DFT results

## LaY2Cd (P4/mmm)
DFT-r2SCAN results
ρλ perpendicular to the c-axis: 13.05 10⁻¹⁶ Ω m²
ρλ along the c-axis: 20.28 10⁻¹⁶ Ω m²

## LaPdAl (P-6m2), cell parameters taken from LaPdGa
DFT-r2SCAN results
ρλ perpendicular to the c-axis: 11.88 10⁻¹⁶ Ω m²
ρλ along the c-axis: 11.33 10⁻¹⁶ Ω m²

## BaAuSi (P-6m2)
DFT-r2SCAN results
ρλ perpendicular to the c-axis: 12.24 10⁻¹⁶ Ω m²
ρλ along the c-axis: 79.18 10⁻¹⁶ Ω m²

## fluorite-type NiSi2, +2% (001) biaxial strain, out-of-plane dimension fixed
r²SCAN+rVV10 results
ρλ perpendicular to the c-axis: 13.52 10⁻¹⁶ Ω m²
ρλ along the c-axis: 14.20 10⁻¹⁶ Ω m²
strain energy: 11.04 meV per atom
mean in-plane stress σ_∥ (positive = tensile): 6.460 GPa

## Zr2AgIn (P4/mmm)
DFT-r2SCAN results
ρλ perpendicular to the c-axis: 10.38 10⁻¹⁶ Ω m²
ρλ along the c-axis: 24.57 10⁻¹⁶ Ω m²

## HfNb2C2N (P3m1)
DFT-PBEsol results
ρλ perpendicular to the c-axis: 9.306 10⁻¹⁶ Ω m²
ρλ along the c-axis: 13.11 10⁻¹⁶ Ω m²
Hill-averaged Poisson ratio: 0.229
longitudinal wave velocity of the polycrystalline aggregate: 7.471 km s⁻¹
S-wave velocity of the polycrystalline material: 4.428 km s⁻¹
Debye temperature from elastic constants: 652.4 K

## VTiCN (R3m)
rev-vdW-DF2 results
ρλ perpendicular to the c-axis: 8.116 10⁻¹⁶ Ω m²
ρλ along the c-axis: 14.35 10⁻¹⁶ Ω m²

## Au2SnSb (R-3m)
DFT-PBEsol results
ρλ perpendicular to the c-axis: 7.856 10⁻¹⁶ Ω m²
ρλ along the c-axis: 9.174 10⁻¹⁶ Ω m²

## BaLaIr (P3m1)
DFT-r2SCAN results
ρλ perpendicular to the c-axis: 30.89 10⁻¹⁶ Ω m²
ρλ along the c-axis: 40.08 10⁻¹⁶ Ω m²

## MgZrRh (P4/nmm)
DFT-PBEsol results
ρλ perpendicular to the c-axis: 13.76 10⁻¹⁶ Ω m²
ρλ along the c-axis: 27.55 10⁻¹⁶ Ω m²
Hill-averaged Poisson ratio: 0.244
longitudinal wave velocity of the polycrystalline aggregate: 4.904 km s⁻¹
S-wave velocity of the polycrystalline material: 2.855 km s⁻¹
Debye temperature from elastic constants: 360.7 K

## CdScS2 (R-3m)
DFT-r2SCAN results
ρλ perpendicular to the c-axis: 25.48 10⁻¹⁶ Ω m²
ρλ along the c-axis: 9.558 10⁻¹⁶ Ω m²

## MgPt2Si (I4/mmm)
DFT-r2SCAN results
ρλ perpendicular to the c-axis: 11.41 10⁻¹⁶ Ω m²
ρλ along the c-axis: 6.119 10⁻¹⁶ Ω m²

## BaRhSnGe2 (I4mm)
DFT-PBEsol results
ρλ perpendicular to the c-axis: 22.60 10⁻¹⁶ Ω m²
ρλ along the c-axis: 17.42 10⁻¹⁶ Ω m²
Hill-averaged Poisson ratio: 0.291
longitudinal wave velocity of the polycrystalline aggregate: 4.282 km s⁻¹
S-wave velocity of the polycrystalline material: 2.324 km s⁻¹
Debye temperature from elastic constants: 274.0 K

## Sn2AsSe (R-3m)
DFT-r2SCAN results
ρλ perpendicular to the c-axis: 10.93 10⁻¹⁶ Ω m²
ρλ along the c-axis: 13.19 10⁻¹⁶ Ω m²

## Zr2CO (R-3m)
DFT-r2SCAN results
ρλ perpendicular to the c-axis: 9.543 10⁻¹⁶ Ω m²
ρλ along the c-axis: 30.38 10⁻¹⁶ Ω m²

## PtCdAg2 (P-6m2)
DFT-r2SCAN results
ρλ perpendicular to the c-axis: 8.430 10⁻¹⁶ Ω m²
ρλ along the c-axis: 16.80 10⁻¹⁶ Ω m²

## Ni2SnSb (P-6m2)
DFT-r2SCAN results
ρλ perpendicular to the c-axis: 8.124 10⁻¹⁶ Ω m²
ρλ along the c-axis: 15.90 10⁻¹⁶ Ω m²

## L11 PtCu (R-3m)
optB88-vdW results
ρλ perpendicular to the c-axis: 6.884 10⁻¹⁶ Ω m²
ρλ along the c-axis: 15.67 10⁻¹⁶ Ω m²

## Pt (Fm-3m), +3% uniaxial strain along [111], other dimensions held
SCAN+rVV10 results
ρλ perpendicular to the c-axis: 3.444 10⁻¹⁶ Ω m²
ρλ along the c-axis: 3.986 10⁻¹⁶ Ω m²
strain energy: 12.77 meV per atom
uniaxial normal stress (compression negative): 9.271 GPa

## AgCu5 (P-62m)
DFT-PBEsol results
ρλ perpendicular to the c-axis: 7.081 10⁻¹⁶ Ω m²
ρλ along the c-axis: 7.778 10⁻¹⁶ Ω m²
Hill-averaged Poisson ratio: 0.352
longitudinal wave velocity of the polycrystalline aggregate: 4.821 km s⁻¹
S-wave velocity of the polycrystalline material: 2.304 km s⁻¹
Debye temperature from elastic constants: 334.3 K

## TiTaWRu (P4mm)
DFT-r2SCAN results
ρλ perpendicular to the c-axis: 9.660 10⁻¹⁶ Ω m²
ρλ along the c-axis: 13.30 10⁻¹⁶ Ω m²

## MgPt2Al (P4/mmm)
DFT-r2SCAN results
ρλ perpendicular to the c-axis: 14.63 10⁻¹⁶ Ω m²
ρλ along the c-axis: 11.43 10⁻¹⁶ Ω m²

## Lu2Ir3Ga (R-3m)
DFT-PBEsol results
ρλ perpendicular to the c-axis: 17.65 10⁻¹⁶ Ω m²
ρλ along the c-axis: 8.755 10⁻¹⁶ Ω m²
Hill-averaged Poisson ratio: 0.322
longitudinal wave velocity of the polycrystalline aggregate: 4.245 km s⁻¹
S-wave velocity of the polycrystalline material: 2.177 km s⁻¹
Debye temperature from elastic constants: 282.4 K

## Hf2TaNbGe2 (P-4m2)
DFT-PBEsol results
ρλ perpendicular to the c-axis: 15.70 10⁻¹⁶ Ω m²
ρλ along the c-axis: 29.88 10⁻¹⁶ Ω m²
Hill-averaged Poisson ratio: 0.353